With DFT-HSE06, we obtain for N-site Si (SiN) in zincblende boron nitride (net charge: +2, number of unpaired electrons: 3) (remark: its small supercell probably lowers the symmetry; from a small supercell, whose images affect the defect strongly) a d_Si–B (4 nearest B) of 1.87 angstrom and a Si–B bond-stretching stiffness for each of the 4 B atoms closest to Si of 17.8 eV/Å².

Calculations on Si on P's site in zinc-blende BP (space group F-43m) (charge -1) with DFT-PBEsol yield a d_Si–B (4 nearest B) of 2.00 angstrom and a Si–B bond-stretching stiffness for each of the 4 B atoms closest to Si of 10.0 eV/Å².

Calculations on As-site Si (SiAs) in cubic boron arsenide (charge state -1) with DFT-r2SCAN yield a d_Si–B (4 nearest B) of 2.03 angstrom and a Si–B bond-stretching stiffness for each of the 4 B atoms closest to Si of 9.1 eV/Å².